crystal	case	method	remark	final translational energy E_f of scattered O [eV]	percentage of initial kinetic energy retained by the reflected oxygen [%]
clean (-111) surface of monoclinic HfO2	one impact of a neutral 5 eV O atom, incident along the normal, aimed at a point 0.1 Å from the highest Hf atom, on a line that passes 1.69 Å from O at the top and 0.10 Å from Hf 0.9 Å below the top, slab at 0 K	RPBE molecular dynamics	not checked against measurements; one trajectory, not a mean	1.55	31.0